Simulation summary

HSE06 gives the (100) surface plane of ordered Ta0.125Nb0.875 [I4/mmm] (11.6 Å slab) (remark: doubtful: it includes the strain energy of another functional's geometry) a surface energy per unit area of 2.32 J/m².
r2SCAN+SOC predicts that Zn2AgSc4Mg [R-3m] (remark: doubtful: it includes the strain energy of another functional's geometry) has a formation energy per atom of -0.29 eV per atom.
HSE06 gives Nb3Ru7Ir2 [P-4m2] a DOS within ~0.4 eV of EF of 0.783 states/eV per atom.
r2SCAN predicts that neutral Mo_Nb (next to 6 Mo, 6 Nb and 2 Pt) in PtMo5Nb6 [C2/m] (supercell size: 24 atoms, reference: pure elements) has an E_f of 0.56 eV.